DFT results

Formula; Space group; Case; Theory; Remark; Result
monoclinic HfO2; P21/c; Ti on Hf's site next to interstitial N, net spin 1 μB at charge 0 and 0 μB at charge -1; DFT-HSE06; one charge is never the lowest (negative U); "mass-weighted displacement ΔQ between charge states 0 and -1 3.34 amu^½ Å; peak atomic displacement for the 0/-1 charge-state pair 0.29 Å"
ordered Hf0.5Zr0.5O2; Pc, #7; C_O, O position, neighbour shell 1 Hf + 2 Zr averaging 2.11 Å, spin moment 1 μB at q = +1, 0 μB at q = 0, metastable at q = +1; HISS; one charge is never the lowest (negative U); "mass-weighted displacement ΔQ between charge states +1 and 0 2.58 amu^½ Å; peak atomic displacement for the +1/0 charge-state pair 0.13 Å"
oxygen vacancy (V_O) in the vicinity of the HfSiO4/Si(001) interface; -; interface 2 (lower Si (001) face vs. HfSiO4), 0.7 Å into a-HfSiO4, site with bonds to 2 Hf and 1 Si; DFT-HSE06; "one site in one model; not converged with the cell's size; a lower structure may be missing; this method missed its lab check; includes rebonding"; mass-weighted displacement ΔQ between charge states +2 and 0 17.3 amu^½ Å
monoclinic ZrO2; -; Cl_O, O site with Zr coordination number 3 and average bond distance 2.09 Å, supercell moment 0 μB for charge +3, 1 μB for charge +2, metastable atomic arrangement for charge +2; HISS; "it has rearranged away from the named sites; the same atoms are lower as another defect; one charge is never the lowest (negative U)"; "mass-weighted displacement ΔQ between charge states +3 and +2 5.71 amu^½ Å; peak atomic displacement for the +3/+2 charge-state pair 0.78 Å"
4H-SiC; -; (C_i–P_C) defect complex, at the h site of C, total magnetic moment 1 μ_B for q = 0 and 0 μ_B for q = -1; DD-r2SCAN; -; "mass-weighted displacement ΔQ between charge states 0 and -1 0.97 amu^½ Å; peak atomic displacement for the 0/-1 charge-state pair 0.10 Å"
θ-Al2O3; -; H_i, M_tot = 1 μ_B at q = 0, M_tot = 0 μ_B at q = -1; DD-r2SCAN; one charge is never the lowest (negative U); "mass-weighted displacement ΔQ between charge states 0 and -1 1.72 amu^½ Å; peak atomic displacement for the 0/-1 charge-state pair 0.38 Å"
zinc-blende ZnS; F-43m; Au on Zn's site, net spin 1 μB at charge 0 and 0 μB at charge -1; DD-r2SCAN; -; "mass-weighted displacement ΔQ between charge states 0 and -1 5.66 amu^½ Å; peak atomic displacement for the 0/-1 charge-state pair 0.34 Å"
AlN; -; P_N, M_tot = 1 μ_B at q = +3, M_tot = 0 μ_B at q = +2; DD-r2SCAN; the same atoms are lower as another defect; "mass-weighted displacement ΔQ between charge states +3 and +2 1.40 amu^½ Å; peak atomic displacement for the +3/+2 charge-state pair 0.15 Å"